First-principles data

Within DFT-r2SCAN, Zr3HfTi2Ge2P [Amm2, #38] is found to have a ρ_calc of 7.391 g/cm3, a ⟨d_NN⟩ of 2.666 Å, a lattice parameter along the a axis of 3.744 Å, a unit-cell parameter b of 12.23 Å, a length of lattice vector c of 7.106 Å and an average distance between Ti and its 12 nearest neighbours of 2.926 Å. MnFeCo2 [P4/mmm] was studied in DFT-r2SCAN, where its lattice parameter along the a axis equals 4.023 Å and its length of lattice vector c equals 2.837 Å. Within HLE17, a sheet of ZnMoF6 [C2/m] (2 layers) is found to have an electron affinity (EA) of 8.57 eV. Cs2Rb2Cd4Sb3As [I4mm, #107] was studied in DFT-PBEsol, where its computed energy band gap equals 0.00 eV. Aluminum on the silicon site (AlSi) (site 3 of 9) in Sn7Si9 [Cm, #8] (1 in 27) was studied in DFT (LDA) (remark: doubtful: it includes the strain energy of another functional's geometry), where its substitutional energy equals 0.41 eV. Within EAM (force field), the (110) surface plane of WPd4Au [Pmmm, #47] (4.5 Å film) is found to have a surface energy per unit area of 1.47 J m⁻². Within DFT-HSE06, rhombohedral LaCuO3 is found to have a near-Fermi-level density of states (DOS, window half-width ≈ 0.4 eV) of 0.195 states/eV per atom. Within GFN1-xTB (tight binding), MoW3S6 [Pm, #6] is found to have a computed energy band gap of 0.00 eV. Within DFT-HSE06, germanium on the silicon site (GeSi) in Sc2Rh5B2Si [P4/mbm, #127] (1 in 4) is found to have a near-Fermi-level density of states (DOS, window half-width ≈ 0.4 eV) of 0.174 states/eV per atom. A neutral tellurium vacancy (Vac_Te) (site 1 of 4) in VPt3Te8 [P-3m1, #164] (36-atom cell) was studied in PBEsol+DMFT, where its maximum long-time d-shell magnetic moment in the paramagnetic phase equals 2.602 μB and its largest unscreened (instantaneous) d-shell local moment equals 2.928 μB. Sc2SbBi [P6_3/mmc, #194] was studied in MACE-MPA-0 (machine-learned potential), where its bulk elastic modulus equals 63 GPa. The (11-20) surface plane of ScIn2AlN4 [R3m, #160] (6.3 Å film) was studied in DFT-r2SCAN, where its ⟨d_NN⟩ equals 2.050 Å, its z_max − z_min of the slab's atomic positions equals 4.953 Å and its minimum nearest-neighbour distance equals 1.849 Å.